Compound; Symmetry; Case; Theory; Remark; Result
baddeleyite-type HfO2; -; N_i-N_i complex, charge 0, atom: Hf with 7 O at 2.09 to 2.26 Å and 2 N at 2.26 to 2.72 Å, 2.3 Å from the defect; r2SCAN; -; "ground-state Bader charge of Hf 2.64 e; change in Hf Bader charge relative to the perfect crystal -0.01 e"
α-cristobalite SiO2 (101) with silanol number α_OH = 4.9 nm⁻² (single silanols); -; "Hf atom (in C3H10HfNO2; bonded to 2 O and N, and to 2 O of the surface) of the adsorbed product of the step O-Hf(NEtMe)2(OH)* + H2O → O-Hf(NEtMe)(OH)2* + HNEtMe (earlier: Hf(NEtMe)4 binds at O-H and loses NEtMe as HNEtMe, then H2O replaces the grafted group's NEtMe with OH, releasing HNEtMe), coverage 0.61 per nm²"; r2SCAN on r2SCAN+rVV10 geometries; the product may have lower forms; "Bader charge on Hf in the ground state 2.54 e; Bader charge on core-ionised Hf, counting the hole's positive charge 2.66 e; adsorbate's uptake of Bader electrons in response to core ionisation (overstates the charge transfer) 0.27"
β-Si3N4(0001) surface with 6.0 NH2 and 6.0 NH groups per nm²; -; "Hf atom (in H6HfN3; bonded to 3 N, and to 3 N of the surface) of the adsorbed product of the step N-HfCl(NH2)2* + NH3 → N-Hf(NH2)3* + HCl (earlier: HfCl4 binds at N-H and loses Cl as HCl, then NH3 replaces the grafted group's Cl with NH2, releasing HCl (twice)), coverage 0.67 per nm²"; r2SCAN on r2SCAN+rVV10 geometries; the product may have lower forms; "Bader charge on Hf in the ground state 2.49 e; Bader charge on core-ionised Hf, counting the hole's positive charge 2.54 e; adsorbate's uptake of Bader electrons in response to core ionisation (overstates the charge transfer) 0.43"
Hf1 O4 Zr1; Pc; point defect Va_O, polar orthorhombic phase, Hf and Zr in alternate (001) planes, charge 0, on the O site with 2 Hf at 2.12 to 2.24 Å and 2 Zr at 2.15 to 2.26 Å; r2SCAN; the vacancy's electrons may be shared out unevenly; "Bader partial charge q on one hafnium atom lying 2.1 Å from the defect center 2.39 e; Bader partial charge q on one zirconium atom lying 2.1 Å from the defect center 2.07 e; Bader partial charge q on one hafnium atom lying 2.2 Å from the defect center 2.47 e; Bader partial charge q on one zirconium atom lying 2.3 Å from the defect center 2.51 e; Bader partial charge q on one oxygen atom lying 2.4 Å from the defect center -1.36 e; average Bader charge of 2 O atoms 2.5 Å from the defect center -1.35 e"
bare Si(111), with adatoms and rest atoms (2×2); -; "Hf atom (in Cl3Hf; bonded to 3 Cl, and to 2 Si of the surface) of reacted HfCl4 (split into Cl3Hf (on Si) and Cl (on Si)), coverage 0.65 per nm²"; r2SCAN on r2SCAN+rVV10 geometries; "the real surface's full reconstruction is left out; other products may be lower; less sure, as electrons probably drifted into a level that the hole pulls down"; "Bader charge on core-ionised Hf, counting the hole's positive charge 1.83 e; adsorbate's uptake of Bader electrons in response to core ionisation (overstates the charge transfer) 0.80"
Ru(0001)-(2×2) with 0.25 ML of O in hcp sites; -; Hf atom (bonded to H and 12 C) of intact adsorbed HfCp2Me2, coverage 0.99 per nm²; r2SCAN on r2SCAN+rVV10 geometries; at best metastable, as a reacted form is lower; "Bader charge on Hf in the ground state 2.11 e; Bader charge on core-ionised Hf, counting the hole's positive charge 1.85 e; adsorbate's uptake of Bader electrons in response to core ionisation (overstates the charge transfer) 0.85"
TiN(001)/a-HfO2/TiN(001) MIM structure with 5.2 added oxygen atoms per nm²; -; "Hf atom (bonded to 7 O at 2.07 to 2.48 Å and 1 Cl at 2.76 Å; bonded to the added Cl; 3.4 Å into the amorphous HfO2 from the electrode's outer plane) at Cl on O's site (2.3 Å into the amorphous HfO2 from the electrode's outer plane) in a stack"; r2SCAN; "one small model of the interface; the stack has a lower, rebuilt form"; "Bader charge on Hf in the ground state 2.72 e; on-site electron population difference, core-hole state minus ground state, in bands within ~1 eV of E_F 0.34"
Mo(110), with half a layer of O in threefold hollows (2×1); -; "Hf atom (in C11H13Hf; bonded to 11 C, and to 2 O of the surface) of reacted HfCp2Me2 (split into C11H13Hf (on O) and CH3 (on Mo)), coverage 0.89 per nm²"; r2SCAN on r2SCAN+rVV10 geometries; other products may be lower; "Bader charge on Hf in the ground state 2.21 e; Bader charge on core-ionised Hf, counting the hole's positive charge 2.06 e; adsorbate's uptake of Bader electrons in response to core ionisation (overstates the charge transfer) 0.67"